We ran rVV10 on trigonal TiMo₂Se₆ (space group P3m1) (under biaxial strain of -1.5% in the (0001) plane) and found that its min. optical phonon freq. at Γ (imag. as negative) is 19.68 cm⁻¹.
When monoclinic Sn₃Si₅GeC₃ (space group Cm) (under biaxial strain of +1.5% in the (001) plane) is calculated with PET-OMAD-S (machine-learned potential), the min. optical phonon freq. at Γ (imag. as negative) is 99.16 cm⁻¹.
We ran HSE06 hybrid DFT on tetragonal SrCdAg₅ (space group I4̄m2) and found that its min. optical phonon freq. at Γ (imag. as negative) is 59.91 cm⁻¹.
We ran r2SCAN meta-GGA on tetragonal AlBN₂ (space group P4̄m2) (under biaxial strain of -1% in the (001) plane) and found that its min. optical phonon freq. at Γ (imag. as negative) is 242.2 cm⁻¹, its lattice thermal conductivity at room temperature, averaged over x, y and z is 146.0 W/m·K, its lattice thermal conductivity perpendicular to the c axis at room temperature is 168.8 W/m·K, its c-axis phonon thermal conductivity κph at room temperature is 100.4 W/m·K and its average lattice thermal conductivity of the isotopically pure crystal at room temperature is 150.3 W/m·K.
We ran r2SCAN meta-GGA on cubic NiGe (space group P2₁3) (same cell size and shape as NiSi) and found that its min. optical phonon freq. at Γ (imag. as negative) is 108.5 cm⁻¹.
When B11 TiCu (under biaxial strain of +2.4% in the (100) plane) is calculated with PET-OMAD-S (machine-learned potential), the min. optical phonon freq. at Γ (imag. as negative) is 171.3 cm⁻¹.
We ran PET-MAD-S 1.6 (machine-learned potential) on MoPt2-type VPt₂ (under biaxial strain of +2% in the (001) plane) and found that its min. optical phonon freq. at Γ (imag. as negative) is 92.42 cm⁻¹.
We ran DFT (PBEsol) on orthorhombic Ag₂ScF₅ (space group Immm) and found that its min. optical phonon freq. at Γ (imag. as negative) is 50.44 cm⁻¹, its orientationally averaged electronic relative permittivity εr,∞ is 3.144 and its directionally averaged long-wavelength refractive index is 1.773.